crystal	symmetry	functional	result
Ca2ScNbO6	R3, rhombohedral	hybrid DFT (HSE06)	calculated minimum vertical gap between the valence and conduction bands 5.23 eV; calculated electronic band gap Eg with SOC included 5.16 eV
Fe2CrTi2O8	Pc	r2SCAN+U	calculated minimum vertical gap between the valence and conduction bands 0.99 eV